formula & system & theory & remark & log10 of the net rate per site in s⁻¹, ignoring competing reactions (150 °C) & log10 of the net rate per site in s⁻¹, ignoring competing reactions (250 °C) & log10 of the net rate per site in s⁻¹, ignoring competing reactions (350 °C) \\
\hline
amorphous HfO2 with 6.7 OH per nm² & reaction O-H* + HfCp(NMe2)3 → O-Hf(C5H5)(NMe2)2* + HNMe2 (HfCp(NMe2)3 = (cyclopentadienyl)tris(dimethylamido)hafnium) at a full inhibitor layer of 1-hexyne (bound by BuCCH + OH* → C6H9* + H2O; 5.0 per nm²), 1.19 nm² cell, gas at 10 Pa & transition-state theory on ωB97M-V//r²SCAN+rVV10 & not checked against measurements; from a constrained structure, not a true saddle; one patch of a glass that a learned potential made; the final products' energy is unknown; with estimated vibrations & -87.8 & -72.4 & -61.9 \\